PBEsol ΔSCF on r2SCAN+rVV10 geometries run on Cu2O(111) (clean surface), surface Cu atom (bonded to O, and to C of the adsorbate; 0.7 Å below the adsorbate-free surface's top heavy atom) beside reacted SiMe3Cl (split into C3H9Si (on Cu and O) and Cl (on Cu)), surface concentration Γ = 0.81 nm⁻² (remark: its lab check passed, but had no case like this; another termination may be more stable; the surface is metastable, as it has a lower form; includes a rearrangement of the slab; other products may be lower; less sure for a transition metal in a compound) finished: core-level Cu 2p3/2 binding-energy shift (relative to the substrate's own line) = 0.36 eV